Q: What does PBEsol give for Ni substituting for Fe in Fe2TiO5 (space group C2/c) (1 in 8)?
A: The substitution energy is 1.46 eV.

Task: estimate the r²SCAN result for YMnSi (space group Pnma).
Answer: lattice constant a 6.985 Å, lattice constant b 4.122 Å and lattice constant c 8.001 Å

Q: What does r²SCAN give for the (11-20) surface of IrCu3Al6 (space group P3m1) (6.2 Å film) (remark: doubtful)?
A: The density of states within about 0.2 eV of the Fermi level is 0.298 states/eV per atom.

Q: What does HSE06 give for the (110) surface of cubic Ga1 Rh1 Ru1 Zr1 (space group No. 216) (8.8 Å thick layer)?
A: The work function is 4.05 eV.

Q: What does optB88-vdW give for the (110) surface of NbPd2 (space group I4/mmm) (7.1 Å film)?
A: The density of states within about 0.2 eV of the Fermi level is 0.820 states/eV per atom.

Task: estimate the PBEsol result for a molybdenum dopant on a chromium site (4-fold site) in tetragonal Cr5 Mg1 Se8 (space group No. 119) (1 in every 10 substituted) (remark: doubtful: the average over energy may be far from the value at the Fermi level itself, and can even change the other way).
Answer: density of states within about 0.4 eV of the Fermi level 0.347 states/eV per atom and spin polarisation near the Fermi level 69.42 %

Q: What does r²SCAN give for the (11-20) surface of CaCoNi2Ga4 (space group R-3m) (10.0 Å film)?
A: The density of states within about 0.2 eV of the Fermi level is 0.732 states/eV per atom.

Task: estimate the PBEsol result for rhombohedral C3 Lu2 N6 (space group No. 155).
Answer: elastic constant C44 28.49 GPa, Poisson's ratio (Hill average) 0.358, longitudinal speed of sound in a polycrystal 5.154 km/s, transverse speed of sound in a polycrystal 2.422 km/s and elastic Debye temperature 328.8 K